DFT results

C11H11NO3 (P-1) was studied in r2SCAN+rVV10, where its calculated energy gap equals 2.5 eV.

Within HSE06, Er1 S4 Tl2 Y1 (P2/m) (remark: 4f levels left out) is found to have a calculated energy gap of 1.9 eV.

Within r²SCAN, O1 P1 Rh1 Y1 (P4/nmm) is found to have a calculated energy gap of 0.0 eV.

Ba1 Se2 Zn1 (Pmc2₁) was studied in HSE06, where its calculated energy gap equals 2.0 eV.